1. MoSeTe (P3m1), sheet, 1 layer: HSE (remark: doubtful) VBM depth below vacuum 5.89 eV
2. Ti2SnGeO8 (P-1): rigid-ion Morse (force field) (remark: doubtful: the cell and its end members may not have kept one structure) energy of mixing ΔE<sub>mix</sub> (reference states: Sn<sub>3</sub>GeO<sub>8</sub> and Ti<sub>3</sub>GeO<sub>8</sub>, both in space group C2/m) 2.060 meV atom⁻¹
3. GaN (No. 166), (11-20) face, slab thickness = 9.4 Å: LDA VBM depth below vacuum 4.62 eV; vs experimental value: GaN (P63mc): ionisation energy = 7.5 eV (p-type; sum of electron affinity and band gap)
4. Li<sub>4</sub>H<sub>3</sub>ZnN<sub>3</sub> (No. 44), C substituting for N (site 1 of 2), doped with 8.33% carbon: GGA-PBE unit cell dimension a 3.641 angstrom, b-axis length 10.56 angstrom, cell parameter along the c axis 4.782 angstrom, average distance from the impurity site to its closest neighbour 1.111 angstrom, volumetric strain based on volume per atom 1.138 %
5. AgYTe<sub>2</sub> (No. 113): GGA-PBE (remark: doubtful: it includes the strain energy of another functional's geometry) formation enthalpy -0.91 eV atom⁻¹
6. AlIn3P4 (P-43m), neutral In vacancy, 32-atom cell: GGA-PBEsol mean outward displacement of first-shell atoms from the defect site -0.255 angstrom, maximum change in position of a host atom 0.281 angstrom
7. SnPb2CGe2 (C2): PBEsol+D3 density of states N(E) averaged over approximately E<sub>F</sub> ± 0.4 eV 0.243 states/eV per atom
8. cubic ZrN: r²SCAN density of states N(E) averaged over approximately E<sub>F</sub> ± 0.2 eV 0.323 states/eV per atom, average band velocity magnitude at E<sub>F</sub> 10.51 10⁵ m/s
9. SnSeS (No. 74): GGA-PBE formation enthalpy -0.35 eV atom⁻¹
10. ZnI<sub>2</sub> (No. 137), ultrathin sheet, 2-layer-thick film: HSE06@PBE VBM depth below vacuum 6.58 eV
11. AgPdMg<sub>2</sub> (No. 65), Cd substituting for Ag, +1.2% biaxial strain in the (110) plane, 1/8 doping: GGA-PBE density of states N(E) averaged over approximately E<sub>F</sub> ± 0.4 eV 0.350 states/eV per atom
12. HfSSe (No. 156), ultrathin sheet, 2-layer-thick film: PBE+D3(BJ) CBM depth below vacuum 5.05 eV
13. cubic BiLi<sub>3</sub> (No. 225), Ca substituting for Li (next to 4 Bi and 4 Li), 1 out of 24: GGA-PBEsol (remark: doubtful: the moment doesn't fit the electron count, so bands are partly filled on this k-mesh) calculated max. energy gap near E<sub>F</sub> 0.426 eV, calculated gap between the highest occupied and lowest unoccupied levels 0.000 eV; vs experimental value: undoped BiLi3 (Fm-3m): band gap = 0.7 eV (thermal gap)
14. WMo2S4TeSe, sheet: HSE (remark: doubtful) VBM depth below vacuum 5.62 eV
15. zinc blende InSb: TPSS (remark: doubtful: it includes the strain energy of another functional's geometry) formation enthalpy -0.07 eV atom⁻¹; vs experimental value: formation enthalpy = -30.5 kJ/mol (zincblende, 300 K)
16. GeSb<sub>2</sub>SeTe<sub>3</sub> (No. 160), As substituting for Te (next to 3 Sb), 1 out of 12: rev-vdW-DF2 unit cell dimension a 4.179 angstrom, cell parameter along the c axis 40.60 angstrom, average distance from the dopant site to its 3 nearest neighbors 2.771 angstrom, volumetric strain based on volume per atom -2.154 %